Si-I, B on a lattice site adjacent to an interstitial F atom, charge 0, C1 but nearly Cs symmetry, local vibrational mode: the 3rd highest of 4
functional: RPBE at r²SCAN's lattice
harmonic wavenumber (64-site cell, one k-point): 614 cm-1

α-cristobalite SiO2(101) with 4.9 Si-H per nm², band of the bend of SiH bonded to three O (mixed with the motion of the slab's own bonds; 16 modes per cell), 1.6 nm² cell
functional: r²SCAN+rVV10
remark: such values missed their lab check in r2SCAN+rVV10
harmonic wavenumber (intensity-weighted mean): 857 cm-1
harmonic wavenumber with D in place of H: 691 cm-1